crystal  symmetry  functional  DOS near EF (about ±0.2 eV) [states/eV per atom]  direction-averaged Drude plasma frequency [eV]  orientationally averaged ρλ figure of merit [10⁻¹⁶ Ω m²]
barium pernitride (BaN2)  C2/c  WC  0.469  4.780  12.79